## ordered Cd0.4Zn0.6S0.6Se0.4 (space group No. 44), (100)-oriented surface, 4.0 Å thin film
WC results
E_vac − E_CBM: 3.24 eV

## magnesium hafnate (space group No. 148), (10-11)-oriented surface, 8.7 Å thin film
mTASK results
E_vac − E_CBM: 0.40 eV

## ordered GaAs0.5Sb0.5 (space group No. 122), (110)-oriented surface, 6.3 Å thin film
PBEsol results
E_vac − E_CBM: 4.65 eV

## ordered Ga0.8Al0.2P0.6Sb0.4 (space group No. 8), (010)-oriented surface, 4.0 Å thin film
HSE06 results
E_vac − E_CBM: 3.45 eV

## W5S7Se3 (space group Cm), sheet, 2 layers
HSE06+D3(BJ) results
remark: doubtful
E_vac − E_CBM: 3.58 eV

## BaAu2SiSe4 (space group No. 23), (001)-oriented surface, 8.2 Å thin film
r2SCAN+rVV10 results
E_vac − E_CBM: 3.62 eV

## CaAuP (space group No. 194), (11-20)-oriented surface, 6.3 Å thin film
PBEsol results
E_vac − E_CBM: 4.21 eV

## Zn2SiF8 (space group No. 12), (100)-oriented surface, 8.7 Å thin film
HSE06 results
E_vac − E_CBM: 3.45 eV